Y2Pd3Al9 (C2/c); r²SCAN; dNN(Pd–Al) 2.55 Å; dNN(Y–Al) 3.03 Å
Ba2Mg4ZnGa3 (P-4m2); r²SCAN; spectral width of the hyperbolic regime 0.00 eV; mean ε2 over 800–2500 nm (interband only, no Drude term) 31
Mg4Pd15Te (P4/mmm); r²SCAN; L* (CIELAB colour) 82; CIELAB a* 0.00; CIE b* 0.00; colour coordinate C* (CIELAB) 0.00
Tl2AuCl4 (P4/mmm); r²SCAN+rVV10; electron effective mass in the ab plane 5.5 mₑ
LaRh2Al10 (Cmcm); r²SCAN; electron occupation of the 3p subshell per aluminum atom 2.1; occupied Al 3p band centre relative to EF -4.33 eV
NiRhGaAl (Pmmm); r²SCAN; orbital-resolved DOS at EF for Ni 3d (eV⁻¹ per Ni atom) 0.53; orbital-resolved DOS at EF for Rh 4d (eV⁻¹ per Rh atom) 0.51; orbital-resolved DOS at EF for Ga 4s (eV⁻¹ per Ga atom) 0.033; orbital-resolved DOS at EF for Ga 4p (eV⁻¹ per Ga atom) 0.23; orbital-resolved DOS at EF for Al 3p (eV⁻¹ per Al atom) 0.24
CaGa2 (P63/mmc); r²SCAN; G-modulus 48.2 GPa; Young's modulus E 112 GPa; Poisson's ratio 0.16; volumetric mass density 4.73 g cm⁻³; inverse volume compressibility 53.3 GPa; elastic anisotropy index Aᵁ 0.50
cotunnite (PbCl2); r²SCAN+rVV10; mean Bader basin volume V_Bader of Pb 22.7 Å³; mean Bader basin volume V_Bader of Cl 27.9 Å³
YCuZn6 (R-3m); r²SCAN; ε″ (interband, 0.5 eV) 77; ε″ (interband, 0.75 eV) 72; ε″ (interband, 1 eV) 66; ε″ (interband, 1.25 eV) 37; ε″ (interband, 1.5 eV) 23; ε″ (interband, 2 eV) 12
CaWF5 (P2_1/c); HSE06; theoretical bandgap 3.10 eV
Mn2Pd3Au3 (Immm); r²SCAN; electronic density of states N(EF) with SO coupling 0.26 per eV per atom
ZrRh4Zn2In (P4/mmm); r²SCAN; dNN(Rh–In) 2.69 Å; dNN(Rh–Zn) 2.69 Å; dNN(Zr–Rh) 2.70 Å
Li4BeO3 (Cc); r²SCAN; zz component of the Be electric-field-gradient tensor in its principal axis system 1.27 ×10²¹ V/m²; EFG asymmetry (Be) 0.19; magnitude of e²qQ/h at the Be site 1.62 MHz; Be NQR frequency ν_NQR (highest line) 0.816 MHz
Ni3RhSi2 (Pmc2_1); r²SCAN; mean ε2 over 800–2500 nm (interband only, no Drude term) 32
Mg2TiZn3 (P4/mmm); r²SCAN; magnitude of e²qQ/h at the Ti site 22.2 MHz; Ti NQR frequency ν_NQR (highest line) 4.76 MHz
BaSb2F12 (P-1); r²SCAN+rVV10; dNN(Sb–F) 1.85 Å; dNN(Ba–F) 2.76 Å